Compound	Space group	Functional	Shear modulus [GPa]	Young's modulus [GPa]
Ga₇RhMo₈O₃₂	Fmm2	r²SCAN+U	104	271
La₃Mg₇Sn₄	C2/m	r²SCAN+rVV10	35	86
Ba₃Cd₂In₃	Cmcm	r²SCAN+rVV10	15	40
Pb₃SnTe₄	R-3m	r²SCAN+rVV10	28	71
Ti2Ta3W	P-1	DFT (r2SCAN)	69	184
Tl₂HfSeS₂	P2₁/m	r²SCAN+rVV10	19	49
ErCrO₃	Pnma	r²SCAN+U+rVV10	111	284
MgGa₂Se₄	I-4	r²SCAN+rVV10	22	55
Co₂CrAl	Fm-3m	DFT (r2SCAN)	116	295
Hf₃MoCu₂	Cmmm	DFT (r2SCAN)	50	134
rock-salt LuS	Fm-3m	DFT (r2SCAN)	51	133
Cu₄Hg₈PtGa₃S₁₆	I-4	DFT (r2SCAN)	23	61
Y2Ir2O7	Fd-3m	DFT (r2SCAN)	94	247
Sc₂MgHf	P4/mmm	DFT (r2SCAN)	37	93
Co(ClO₄)₂	R-3	r²SCAN+rVV10	22	50
MnTa2O6	P42/mnm	r²SCAN+U+rVV10	88	231